Ta4NbCN4 (P3m1), neutral tantalum monovacancy (site 2 of 4), 40-atom simulation cell; HSE; density of states within about 0.4 eV of the Fermi level 0.264 states/eV per atom